DD-RSH-CAM with spin-orbit coupling gives Cs2AgVSe4 (Fddd) a calculated excess of the least direct gap over the band gap by DD-RSH-CAM of 0.24 eV. DFT-HSE06 predicts that Li4ZnGe2TeSe6 (Cc) has a calculated least direct gap of 2.83 eV and a calculated band gap with spin-orbit coupling of 2.48 eV. r²SCAN+rVV10 gives Ca5Cu2Ga2As4S2 (R3m) (elements: Ca and Ga) an energy of the cheapest swap of Ca and Ga of 1.39 eV. DFT-r2SCAN gives Rb2HfO2(O2) (C2/c) a density of 5.48 g/cm³, an energy above competing phases of 24 meV/atom and a cohesive energy of 5.08 eV/atom. DFT-r2SCAN predicts that AgAu3Sc2In2O8 (C2/m) has a calculated least direct gap of 1.46 eV. DFT-r2SCAN predicts that SmMgGe (I4/mmm) has a volume of 23.2 Å³/atom. DFT-r2SCAN predicts that Zr2TaPbC2 (P6_3/mmc) has a volume of 15.9 Å³/atom. DFT-HSE06 predicts that B2CS (I-42d) has a calculated least direct gap of 2.21 eV, a density of 3.13 g/cm³ and an energy above competing phases of 81 meV/atom. G0W0@r²SCAN, before the exciton predicts that orthorhombic CaHfO3 (Pnma) has a calculated band gap by G0W0, before the exciton of 6.90 eV. DFT-HSE06 predicts that LaCu12Zn5AlGe5Se24 (C2) has a volume of 22.7 Å³/atom. r²SCAN+rVV10 predicts that SrSmInS4 (Pnma) has a volume of 23.3 Å³/atom. DFT-r2SCAN predicts that YNiP2 (103) (I-4m2) has an adsorption energy of whole H2S in r2SCAN of -0.65 eV. Measurements on Zn2GeO4 (R-3) find a band gap of 4.9 eV (300 K). DFT-r2SCAN predicts that tetragonal spinel Zn2GeO4 has a calculated band gap of 2.39 eV. As measured, MnAl2O4 (Fd-3m) has a density of 4.12 g/cm³ (cubic, theoretical density). r²SCAN+U+rVV10 gives galaxite (MnAl2O4) a density of 4.18 g/cm³ and an energy above competing phases of -27 meV/atom. r²SCAN+rVV10 gives BaHfSe3 (Pnma) a volume of 27.6 Å³/atom. DFT-HSE06 predicts that PtGeSe (Pca21) has a calculated band gap of 0.91 eV.